When Ag₃AlGa₂O₆ (C2/m) (uniaxial strain ∥ [001]: +2%, transverse dimensions constant) is calculated with DD-r2SCANH, the computed lowest direct bandgap is 2.809 eV.